Compound  Symmetry  Method  Result
Na2Ca3PbO6  C2/m  HSE06  calculated minimum direct band gap 3.21 eV; calculated band gap in the presence of spin-orbit coupling 3.14 eV; calculated direct band gap with SOC 3.22 eV
Ac$_2$Cl$_2$Sn  P$\bar{3}$m1  r2SCAN+rVV10  calculated minimum direct band gap 0.91 eV; calculated band gap in the presence of spin-orbit coupling 0.63 eV